Simulation summary

According to PBEsol on HSE06 geometries, molybdenum replacing titanium in rutile (TiO2) (charge 0, spin 1, about C2h symmetry, nucleus: Ti with 6 O at 1.93 to 1.98 Å, 3.58 Å from the atom with the most spin, mean of 2 alike) (remark: not checked against measurements) has a quadrupole coupling constant eQV_zz/h for titanium-47 of -10.8 MHz.